r2SCAN+rVV10 run on CaRu2Al2B in P4/mmm finished: main component V_zz of the calcium EFG tensor = -2.46 10²¹ V/m², EFG asymmetry parameter η at Ca = 0.00, highest ⁴³Ca NQR frequency = 0.52 MHz, calcium-43 nuclear quadrupole coupling constant = 2.43 MHz